DFT results

Hf5TiN5 (C2/m), (100) surface, 4.7 Å film; PBEsol; density of states within about 0.2 eV of the Fermi level: 0.684 states/eV per atom
orthorhombic Co<sub>6</sub>Al<sub>5</sub>Ge (Cmmm, no. 65); PBEsol; longitudinal speed of sound in a polycrystal: 6.655 km/s; transverse speed of sound in a polycrystal: 3.465 km/s; elastic Debye temperature: 514.5 K
trigonal WMoS<sub>3</sub>Se (P-3m1, no. 164), P on the Se site (P<sub>Se</sub>), 1 in 6; r2SCAN+D3(BJ); lattice constant a: 3.202 Å; lattice constant c: 24.77 Å; mean distance from the doped site to its 3 nearest neighbours: 2.409 Å; change in volume per atom: -1.126 %
tetragonal EuGa<sub>4</sub>(100) slab (I4/mmm, no. 139), 8.6 Å film; r²SCAN; density of states within about 0.2 eV of the Fermi level: 0.608 states/eV per atom; spin polarisation near the Fermi level: 28.23 %; largest spin moment on one atom: 6.920 μB
Li2PdI6 (P-31m); mBEEF (remark: doubtful); hole mass (harmonic mean over directions): 0.738 m_e
tetragonal Sc<sub>5</sub>Pd<sub>4</sub>Zn(110) slab (P4/mmm, no. 123), 6.9 Å film; PBEsol; work function: 3.7 eV
Ta<sub>2</sub>Nb<sub>5</sub>, (0001)-oriented slab, about 13 Å thick ({111} on the underlying cubic axes), with V for the outermost Ta; PBEsol; work function: 4.0 eV
Pt4Pd5Zn4, (110) film, about 14 Å thick (on the ordered crystal's own axes); HSE06; calculated band gap: 0.0 eV
La3CSb (P63/mmc), Pb substituting for Sb, 1 in 6; r2SCAN+rVV10; substitution energy: 0.9 eV
Pd<sub>3</sub>Te<sub>2</sub>, (010)-oriented slab, about 11 Å thick; PBEsol; density of states within about 0.2 eV of the Fermi level: 0.624 states/eV per atom
AsP3Se6 (Cm); HSE06+D3; mean distance from P to its 3 nearest neighbours: 2.399 Å; mean distance from As to its 3 nearest neighbours: 2.433 Å
matlockite-type CaHCl; HSE06; calculated widest gap near the Fermi level: 4.975 eV; calculated gap between filled and empty levels: 4.975 eV